Computed values

## orthorhombic Ti$_{6}$AlGaN$_{2}$ (titanium aluminum gallium nitride) (Amm2), on the lattice of Zr6AlGaN2
PBEsol results
average DOS within approximately ±0.2 eV of the Fermi level: 0.775 states/eV per atom

## orthorhombic Hg$_{2}$Zn$_{2}$STe$_{3}$ (Pmmm), on the lattice of Hg2Sn2STe3
PBEsol results
average DOS within approximately ±0.2 eV of the Fermi level: 0.394 states/eV per atom

## cubic intermetallic TiIr$_{5}$ (F$\bar{4}$3m), on the lattice of TiCo5
LDA results
average DOS within approximately ±0.2 eV of the Fermi level: 0.870 states/eV per atom

## cubic titanium dihydride, +1% uniaxial strain along [110]
r2SCAN results
average DOS within approximately ±0.2 eV of the Fermi level: 0.387 states/eV per atom
average v$_{F}$: 2.361 10⁵ m/s
E$_{strain}$: -3.063 meV atom⁻¹
uniaxial stress (tension positive): -1.985 GPa

## tetragonal intermetallic Eu$_{3}$ScPt$_{4}$ (P4/mmm)
PBEsol results
average DOS within approximately ±0.2 eV of the Fermi level: 2.853 states/eV per atom
spin polarisation in the vicinity of the Fermi level: 88.13 %
maximum site-projected spin moment: 6.676 Bohr magnetons

## trigonal intermetallic PdRu (P$\bar{3}$m1)
BLYP results
average DOS within approximately ±0.2 eV of the Fermi level: 1.507 states/eV per atom

## K2Pd (P6/mmm)
LAK results
average DOS within approximately ±0.2 eV of the Fermi level: 0.361 states/eV per atom
average v$_{F}$: 6.458 10⁵ m/s

## monoclinic PdNiGe$_{2}$ (palladium nickel germanide) (P2$_{1}$/m), -3.6% uniaxial strain along [001], other dimensions held
PBEsol results
average DOS within approximately ±0.2 eV of the Fermi level: 0.295 states/eV per atom
E$_{strain}$: 12.54 meV atom⁻¹
uniaxial stress (tension positive): -7.927 GPa